At the LDA level, In<sub>2</sub>GaN<sub>3</sub> in I4/mmm, tetragonal shows a hole mass (harmonic mean over directions) of 0.885 m_e.
According to LDA, Zn<sub>2</sub>STe in P-4m2, tetragonal (+2.4% (001) biaxial strain) has a hole mass (harmonic mean over directions) of 0.227 m_e, an energy relative to the unstrained cell of 6.693 meV/atom and a mean in-plane stress, positive in tension of 1.915 GPa.
According to r2SCAN, layered alpha-LiAlO<sub>2</sub> has a hole mass (harmonic mean over directions) of 1.762 m_e.
At the PBEsol level, tetragonal PbTiO<sub>3</sub> shows a hole mass (harmonic mean over directions) of 0.477 m_e.
According to LDA, ScInN2 in P4/mmm (at 6 GPa) (remark: doubtful) has a hole mass (harmonic mean over directions) of 0.490 m_e.
According to PBE+D3(BJ), ZnH2O2 in P-3m1 (remark: doubtful) has a hole mass (harmonic mean over directions) of 1.256 m_e.
According to r2SCAN, RbBiS<sub>2</sub> in R-3m, rhombohedral (remark: doubtful) has a hole mass (harmonic mean over directions) of 0.898 m_e.
At the PBEsol level, K<sub>4</sub>ZnAsP in R3m, rhombohedral (remark: doubtful) shows a hole mass (harmonic mean over directions) of 2.272 m_e.
At the LAK level, 2H-AlN (biaxially strained by +2% in the (0001) plane, cell otherwise fixed) shows a hole mass (harmonic mean over directions) of 0.688 m_e, an energy relative to the unstrained cell of 13.08 meV/atom and a mean in-plane stress, positive in tension of 10.10 GPa.
According to PBEsol, K<sub>2</sub>PtBr<sub>4</sub> in P4/mmm, tetragonal (+2% (001) biaxial strain) (remark: doubtful) has a hole mass (harmonic mean over directions) of 3.542 m_e.
According to WC, HfSiO4 in I41/amd (at 12 GPa) (remark: doubtful) has a hole mass (harmonic mean over directions) of 2.086 m_e.
At the PW91 level, α-quartz SiO<sub>2</sub> (remark: doubtful) shows a hole mass (harmonic mean over directions) of 3.155 m_e.
At the PBE level, K2MgZnF6 in Fm-3m (remark: doubtful) shows a hole mass (harmonic mean over directions) of 4.497 m_e.
At the PBE level, cubic BAs in F-43m (+2% biaxial strain in the (001) plane) shows a hole mass (harmonic mean over directions) of 0.218 m_e, an energy relative to the unstrained cell of 9.445 meV/atom and a mean in-plane stress, positive in tension of 5.590 GPa.
At the PBE level, B<sub>4</sub>AsN<sub>3</sub> in P-43m, cubic shows a hole mass (harmonic mean over directions) of 0.395 m_e and an energy of mixing from BN and BAs in the F-43m structure of 665.7 meV/atom.
At the PBEsol level, TlSe-type TlInS<sub>2</sub> shows a hole mass (harmonic mean over directions) of 0.500 m_e, a shear modulus (Hill average) of 15.22 GPa, a Young's modulus (Hill average) of 39.55 GPa, an elastic constant C11 of 52.45 GPa and an elastic constant C12 of 16.93 GPa.